* Si impurity in a Σ3(110) twist boundary of BCC W, solute in place of W, solute density per area 4.69 nm⁻²: PBEsol + Landauer transport (remark: the same calculation in r2SCAN missed its lab check on pure metals' clean boundaries; the functionals differ widely on the added resistance; may not be converged) segregation-induced change in GB specific resistance 0.16 fΩ m², areal resistance 1.51 fΩ m², mean reflection coefficient for electrons 57.2 %, Landauer conductance per unit cross-sectional area 0.3795 ×10¹⁵ S/m²